Calculated properties

According to r²SCAN, the V_C–F complex in CZr (#225) (F adjacent to 6 Zr) has a ħω_min of the three F normal modes (frozen host) of 32 meV, an energy quantum of the second-highest of the three localised fluorine vibrations with the host held fixed of 32 meV and an energy of the highest of the three local vibrational modes of F in a frozen host lattice of 32 meV. According to r²SCAN, interstitial F in MoP (P-6m2) (most stable site, F next to 3 Mo and 6 P) has a ħω_min of the three F normal modes (frozen host) of 36 meV, an energy quantum of the second-highest of the three localised fluorine vibrations with the host held fixed of 65 meV and an energy of the highest of the three local vibrational modes of F in a frozen host lattice of 65 meV.